When Y3MgCu2AgIn2 [Amm2] is calculated with r²SCAN, the D(E$_{F}$) is 0.66 per eV per atom.

When Ti$_{3}$CoNi$_{2}$ [P4/mmm] is calculated with r²SCAN, the D(E$_{F}$) is 0.86 per eV per atom.